DFT results

With r2SCAN, we obtain for a recoiling B atom in BN [F-43m] (bonded to 4 N, 184-atom cell at 0 K, kicked along [0.34 0.92 -1], 49° from pointing at a bonded neighbour, on a line that passes 0.6 Å from the B atom 2.5 Å ahead, one trajectory after a recoil of 74 eV) (remark: not checked against measurements) an excess potential energy ΔE_pot over the pristine lattice at the trajectory's highest-energy snapshot of 55.78 eV.
Calculations on the As primary knock-on atom (PKA) in ordered In0.5Ga0.5As (zinc blende with CuAu ordering, recoil atom bonded to 2 Ga and 2 In, 144-atom cell, T = 0 K, recoil about 3° off [111], 70° away from the closest nearest-neighbour bond direction, passing 2.2 Å from the As atom 3.3 Å ahead, one MD trajectory, recoil energy 9.95 eV) with r2SCAN (remark: not checked against measurements) yield an excess potential energy ΔE_pot over the pristine lattice at the trajectory's highest-energy snapshot of 8.79 eV.